CuInP2S6-type CuYP2S6 monolayer, uniform polarization reversal at fixed lattice, starting with the dipole pointing up, s is the path length over all atoms
functional: r²SCAN+rVV10
remark: not checked against measurements
electrostatic potential difference at s = 0.29 Å (top vacuum minus bottom vacuum): 0.42 V
electrostatic potential difference at s = 0.58 Å (top vacuum minus bottom vacuum): 0.33 V
electrostatic potential difference at s = 0.9 Å (top vacuum minus bottom vacuum): 0.20 V
electrostatic potential difference at s = 1.2 Å (top vacuum minus bottom vacuum): 0.08 V
electrostatic potential difference at s = 1.51 Å (top vacuum minus bottom vacuum): 0.00 V